Computed values

rev-vdW-DF2 predicts that Al(hfac) adsorbed on Rh(100) (hfac: hexafluoroacetylacetonate) has an Al-O bond length of the adsorbed species of 1.76 angstrom and a longest C–F bond in the adsorbed species of 1.37 angstrom.